r2SCAN predicts that HgLuKF₆ (P6̄, #174) has a cell volume per atom of 13.0 Å³/atom.
a test of r2SCAN+U's magnetic order (no splitting calculated) predicts that RuFe₃Li₂O₈ (P4₃32, #212) has an average altermagnetic splitting ⟨ΔE⟩ from HSE06 of 0.000 eV.